Simulation summary

[derived from a search for surface states (r2SCAN+rVV10)] LiHg2InTe4 (I-42m): surface band gap relative to the bulk gap with the same functional = 100 %